Simulation summary

crystal; case; theory; remark; dipolar hyperfine parameter T for ⁶¹Ni (A∥ = A_iso + 2T) [MHz]
diamond cubic elemental silicon; substitutional nickel dopant, charge -1, spin 1/2, about Cs symmetry, nucleus: Ni with 4 Si at 2.23 to 2.27 Å, part of the defect and with the most spin; r2SCAN on HSE06 geometries; "transition-metal guests' couplings missed their lab check; not the lowest state that a search found; the ground state is unsure; the orbital term is left out, and may be large"; 27.6